Crystal & Case & Method & Remark & Energy required to form the defect in charge state +1 [eV] & Energy required to form the defect in charge state -1 [eV] \\
\hline
substitutional N at the O site in low-density amorphous InGaZnO$_4$ (ρ = 5.53 g/cm³) & E$_F$ = E$_{CBM}$, chemical potentials from ½N$_2$ and ½O$_2$, O site with bonds of 1.86 Å to Ga, 1.94 Å to Zn, and 2.32 and 2.40 Å to In before substitution & HISS & a learned potential made the glass; not checked against measurements, and a related check on crystals missed; one site in one model & 6.70 & 3.71 \\